{"compound": "tetragonal GeSiS4", "space_group": "I-4", "system": "-1.5% uniaxial strain along [001]", "method": "PBE", "mean transverse strain [%]": 0.749}
{"compound": "Sr5Bi3", "space_group": "P63/mcm", "system": "+2.25% uniaxial strain along [1-100]", "method": "PBEsol", "mean transverse strain [%]": -0.520}
{"compound": "InAlN2", "space_group": "R3m", "system": "+1.6% uniaxial strain along [0001]", "method": "PBE", "mean transverse strain [%]": -0.344}
{"compound": "rhombohedral NiCu4", "space_group": "R-3m", "system": "+1.2% uniaxial strain along [0001]", "method": "PBEsol", "remark": "doubtful", "mean transverse strain [%]": -0.345}
{"compound": "rhombohedral InScZnO4", "space_group": "R3m", "system": "-1% uniaxial strain along [11-20]", "method": "LDA", "mean transverse strain [%]": 0.379}
{"compound": "trigonal HfTaAlC", "space_group": "P-3m1", "system": "-2.4% uniaxial strain along [0001]", "method": "PBE", "mean transverse strain [%]": 0.605}
{"compound": "ScGe2SbTe5", "space_group": "P3m1", "system": "-0.5% uniaxial strain along [11-20]", "method": "rev-vdW-DF2", "mean transverse strain [%]": 0.134}
{"compound": "NiAs-type SnCu", "space_group": "P6_3/mmc", "system": "-1.5% uniaxial strain along [0001]", "method": "PBEsol", "mean transverse strain [%]": 0.403}
{"compound": "rhombohedral CdSnP2", "space_group": "R3m", "system": "-0.75% uniaxial strain along [0001]", "method": "PBEsol", "mean transverse strain [%]": 0.175}
{"compound": "alpha-cristobalite SiO2", "space_group": "P41212", "system": "+1% uniaxial strain along [110]", "method": "PBE", "mean transverse strain [%]": 0.055}
{"compound": "trigonal MnFeNi", "space_group": "P3m1", "system": "-1.5% uniaxial strain along [0001]", "method": "PBEsol", "mean transverse strain [%]": 0.299}
{"compound": "δ-MoN", "space_group": "P6_3mc", "system": "+2% uniaxial strain along [0001]", "method": "PBE", "mean transverse strain [%]": -0.579}
{"compound": "In2PAs", "space_group": "P-4m2", "system": "+1% uniaxial strain along [001]", "method": "PBEsol", "mean transverse strain [%]": -0.332}
{"compound": "Hf2InC MAX phase", "system": "-1.2% uniaxial strain along [1-100]", "method": "PBE", "mean transverse strain [%]": 0.238}
{"compound": "LuCoGa5", "space_group": "P4/mmm", "system": "-3% uniaxial strain along [001]", "method": "PBE", "mean transverse strain [%]": 0.891}
{"compound": "Sn5Ge2Si3", "space_group": "R3m", "system": "-1.5% uniaxial strain along [0001]", "method": "PBE", "mean transverse strain [%]": 0.356}
{"compound": "rhombohedral Ga2PBi", "space_group": "R3m", "system": "-3% uniaxial strain along [0001]", "method": "PBE", "mean transverse strain [%]": 0.731}
{"compound": "rhombohedral BiSbSe3", "space_group": "R3m", "system": "-1% uniaxial strain along [11-20]", "method": "PBE+D3(BJ)", "mean transverse strain [%]": 0.328}
{"compound": "trigonal Pd3AuSn2", "space_group": "P-3m1", "system": "-1% uniaxial strain along [1-100]", "method": "PBEsol", "mean transverse strain [%]": 0.424}
{"compound": "tetragonal BaCrSb2", "space_group": "I4/mmm", "system": "-1.5% uniaxial strain along [001]", "method": "PBE", "mean transverse strain [%]": 0.603}
{"compound": "wurtzite ZnTe", "space_group": "P63mc", "system": "-1% uniaxial strain along [0001]", "method": "PBEsol", "remark": "doubtful", "mean transverse strain [%]": 0.238}
{"compound": "hexagonal ThSi", "space_group": "P6_3/mmc", "system": "+3% uniaxial strain along [0001]", "method": "PBEsol", "mean transverse strain [%]": -0.434}
{"compound": "rhombohedral ReCl6", "space_group": "R-3", "system": "-1% uniaxial strain along [0001]", "method": "r2SCAN+rVV10", "mean transverse strain [%]": 0.187}
{"compound": "w-BN", "space_group": "P63mc", "system": "-2.4% uniaxial strain along [11-20]", "method": "PBE", "mean transverse strain [%]": 0.220}